With EAM (force field), we obtain for Ag2Al7 in P-31m, No. 162 a G_Hill of 27.49 GPa, a Hill-averaged Young's modulus of 75.18 GPa, an elastic constant C11 of 134.5 GPa, an elastic constant C12 of 77.03 GPa, an elastic constant C13 of 72.29 GPa and an elastic constant C33 of 138.0 GPa.
Calculations on Cs2BrClF4 in P2/m, No. 10 with r²SCAN yield a hole effective mass (harmonic mean over directions) of 3.797 m_e, a highest Gamma-point phonon wavenumber of the calculated cell of 448.9 cm⁻¹ and an E_mix (ref. CsClF2 and CsBrF2, both Pnnm) of 0.784 meV atom⁻¹.
Calculations on Na2ZrAs2 in P-3m1, No. 164 with TPSS yield a volume of 23.5 Å³ per atom.
With DFT-LDA, we obtain for SrS2O6 in R3, No. 146 a formation energy per atom of -2.05 eV atom⁻¹.
With HSE, we obtain for ordered InP0.5Sb0.5 in R3m, No. 160 (lattice parameters set to In2AsSb values) a calculated VBM–CBM gap of 0.00 eV.
Calculations on Sr2BaAl in P4mm, No. 99 (lattice parameters set to Sr2CaAl values) with SevenNet-0 (machine-learned potential) (remark: doubtful: it relaxed to a cell whose proportions differ from the given one's by over 8%; without LO-TO splitting) yield a maximum zone-center phonon frequency (no LO-TO splitting) of 160 cm⁻¹.
Calculations on In2GaPSb2 in P3m1, No. 156 with GGA-PBEsol yield an elastic constant C44 of 22.88 GPa, a Voigt-Reuss-Hill Poisson ratio ν_VRH of 0.287, an empirical Vickers hardness estimate of 3.853 GPa, a polycrystalline longitudinal elastic wave velocity v_l of 3.978 km s⁻¹, a polycrystalline transverse sound velocity of 2.174 km s⁻¹ and an elastic-constant Debye temperature T_D of 233.8 K.
Calculations on VTaP2 in P-3m1 (on the lattice of VWP2) with r²SCAN yield an average nearest-neighbor distance of 2.389 angstrom and an average Ta-site bond length (6 nearest neighbors) of 2.488 angstrom.
With PET-OMat-S+D3(BJ) (machine-learned potential), we obtain for ordered Hf0.5Ti0.5O2 in I41md, No. 109 (+1.2% [001] uniaxial strain) a volume of 11.6 Å³ per atom.
Calculations on PbSe in R3m, No. 160 with PET-MAD-S 1.6 (machine-learned potential) yield a softest optical mode frequency at q = 0 (negative if unstable) of 18.23 cm⁻¹.
Calculations on MgRuPdIn in F-43m, No. 216 (-2.4% biaxial (111) strain at constant perpendicular cell length) with GGA-PBEsol (remark: without LO-TO splitting) yield a maximum zone-center phonon frequency (no LO-TO splitting) of 310 cm⁻¹.
With DFT-LDA, we obtain for YNiHgGe2 in I-4m2, No. 119 a volume of 17.7 Å³ per atom.